compound	space group	case	functional	result
strontium molybdenum oxide SrMoO4	Cmcm, orthorhombic	(100) slab, 11.4 Å thick layer	DFT (r2SCAN)	E_vac − E_CBM 3.40 eV
SrPd2In	P63/mmc	(10-10) surface, 7.9 Å film	PET-OMAD-S (machine-learned potential)	surface energy per unit area 1.11 J m⁻²
Ge2SiTi3	P63/mmc, hexagonal	-	DFT (r2SCAN)	average DOS within approximately ±0.4 eV of the Fermi level 0.346 states/eV per atom
hafnium platinum phosphide Hf6PtP2	P-62m, hexagonal	-	DFT-PBEsol	E_f -0.90 eV/atom
Al5AsIn2Sb6	Imm2, orthorhombic	-	DFT-PBEsol	theoretical max. energy gap near EF 0.623 eV; theoretical energy of the lowest unoccupied state relative to the highest occupied state 0.623 eV
intermetallic Mn6Co5Ga	Cmmm, orthorhombic	-	DFT-PBEsol	minimum optical phonon frequency ω_min at the Γ point (imaginary modes negative) 112.3 cm⁻¹
CuRhS4Si	Imma, orthorhombic	-	GW (G₀W₀@r2SCAN)	theoretical max. energy gap near EF 1.583 eV; theoretical energy of the lowest unoccupied state relative to the highest occupied state 1.583 eV
stannite Cu2GeMnSe4	-	neutral Se on the Ge site (Se_Ge), 32-atom supercell, referenced to the pure elements	DFT (r2SCAN)	defect formation enthalpy ΔHf 2.20 eV